Calculated properties

## AlN (space group Fm-3m), +1.6% uniaxial strain along [111], other dimensions held
GLLB-SC results
theoretical energy band gap: 7.46 eV
measured: unstrained AlN (adamantine, P63mc): band gap 6.2 eV (300 K)

## InGa2AlP3Sb (space group Cm)
r2SCAN+D3(BJ) results
remark: doubtful: it includes the strain energy of another functional's geometry
ΔH$_{mix}$ relative to In$_3$AlP$_3$Sb (R3m) and Ga$_3$AlP$_3$Sb (R3m): 14.62 meV/atom

## Fe1 Ni1 Pt2 (space group P4/mmm, No. 123)
hybrid DFT (HSE06) results
atomic volume: 13.8 Å³/atom

## As3 Ga1 In3 Sb1 (space group Amm2, No. 38), biaxial ε$_∥$ = +2.4%, (100) plane
DFT (r2SCAN) results
total energy per atom referenced to zero strain: 10.82 meV/atom
average in-plane stress (tensile positive): 2.514 GPa

## Co2 Mn1 Zn4 (space group R$\bar{3}$m, No. 166)
r2SCAN+rVV10 results
density of states N(E) averaged over approximately E$_F$ ± 0.2 eV: 0.411 states/eV per atom
electron spin polarization in an energy window around E$_F$: -16.75 %
highest spin moment of any atom: 3.541 μ_B

## Co1 Pd1 Si1 (space group F$\bar{4}$3m, No. 216)
PET-OMat-S (machine-learned potential) results
formation energy: -0.40 eV/atom

## Mg2ZnO3 (space group I4/mmm)
HLE17 results
theoretical direct gap E$_g$,dir: 4.193 eV

## Mo3 Nb1 Ti2 (space group Amm2, No. 38)
DFT-PBEsol results
min. optical phonon freq. at Γ (imag. as negative): 137.1 cm⁻¹
electron-phonon coupling strength λ: 0.900
300 K electron mean free path: 2.913 nm

## CaCdF4 (space group I41/amd), on the lattice of CaZnF4
hybrid DFT (HSE06) results
theoretical direct gap E$_g$,dir: 6.684 eV

## Au1 Hf1 Zn2 (space group F$\bar{4}$3m, No. 216)
DFT-PBEsol results
min. optical phonon freq. at Γ (imag. as negative): 115.9 cm⁻¹

## La6 S1 Sb3 Se2 (space group C2/m, No. 12)
DFT (r2SCAN) results
min. optical phonon freq. at Γ (imag. as negative): 60.32 cm⁻¹

## Ga6 La2 Pt1 Rh1 (space group Amm2, No. 38)
hybrid DFT (HSE06) results
formation energy: -0.89 eV/atom